MoRu6, (001) film, t_film ≈ 12 Å, surface ∥ parent {210}_cubic, outermost Ru → Co / DFT (LDA) / density of states within about 0.2 eV of the Fermi level 1.234 states/eV per atom / spin polarisation near the Fermi level -14.11 % / largest spin moment on one atom 1.079 μB
Fe4Ir [I4/m], (110)-oriented surface, film thickness 4.6 Å / DFT-HSE06 / work function 3.7 eV